Computed values

When one impact of a neutral 15 eV Ar atom on F-terminated Si(100)-(2×1) (one F per dimer atom) (incident along the surface normal, impact point 0.1 Å from the centre of the widest gap among the topmost atoms, path 1.89 Å from Si at 1.2 Å below the top and 0.15 Å from Si at 2.5 Å below the top, substrate at 0 K, depths relative to the highest host atom, positive downward) is calculated with r2SCAN molecular dynamics (remark: one trajectory, not a mean), the shortest projectile–atom distance in the 49.1 fs snapshot is 2.06 Å, the shortest projectile–atom distance in the 53.9 fs snapshot is 1.90 Å, the shortest projectile–atom distance in the 155.6 fs snapshot is 3.00 Å, the shortest projectile–atom distance in the 281.6 fs snapshot is 2.43 Å, the shortest projectile–atom distance in the 386.6 fs snapshot is 3.59 Å and the shortest projectile–atom distance in the 476.6 fs snapshot is 3.62 Å.

We ran HSE06-D3(BJ)//r2SCAN+rVV10 on the etch step (*O)2SiF2 + HF(g) → (*O)SiF3 + *OH (HF breaking the Si-O back bond, with a neighbouring group of the surface as the proton's relay) on α-quartz SiO2(0001) with 9.7 geminal silanols per nm² (1.44 nm² cell) (remark: r2SCAN+rVV10 missed its lab check on barriers; a higher saddle may lie on the way; the saddle covers only a later part of the step) and found that its forward activation barrier starting from the adsorbed reactant is 1.28 eV.

We ran ωB97X-D3(BJ) on gaseous Cu(hfac)2⁺ (triplet, cation of: bis(hexafluoroacetylacetonato)copper) (remark: a ground state's spin is unsure) and found that its zero point energy (ZPE) is 3.678 eV.

We ran binary-encounter-Bethe (BEB) theory on G0W0 levels//ωB97X-D3(BJ) on gaseous Mo(CO)(NO) (name: carbonyl(nitrosyl)molybdenum) (remark: not checked against measurements; a ground state's spin is unsure) and found that its total electron-impact ionization cross section at 50 eV is 12.9 Å², its total electron-impact ionization cross section at 70 eV is 13.7 Å², its total electron-impact ionization cross section at 100 eV is 13.4 Å², its total electron-impact ionization cross section at 200 eV is 11.0 Å², its total electron-impact ionization cross section at 500 eV is 6.61 Å² and its total electron-impact ionization cross section at 1000 eV is 4.05 Å².